Task: estimate the LDA result for GaAlAsSb in R3m (-1% uniaxial strain along [0001]).
Answer: strain-induced change in total energy 0.979 meV per atom and uniaxial stress σ (positive in tension) -1.126 GPa

Task: estimate the PBE result for Zr3CN in R3c (+3.6% biaxial strain in the (0001) plane).
Answer: strain perpendicular to the (0001) plane -2.134 %

Q: What does LDA give for AlBN₂ in Pmc2₁ (remark: doubtful)?
A: The direction-averaged hole mass mh (harmonic mean) is 0.924 m_e.

Task: estimate the PBEsol result for SrSeO₄ in F4̄3m (fixed BaSeO₄ cell) (remark: doubtful).
Answer: direction-averaged hole mass mh (harmonic mean) 1.950 m_e